Computed values

Compound, Symmetry, Method, V/N [Å³/atom]
monoclinic Cs₂Li₂PuS₄, C2/m, r²SCAN+rVV10, 25.7
rhombohedral KPaS₂, R3̄m, r²SCAN+rVV10, 25.7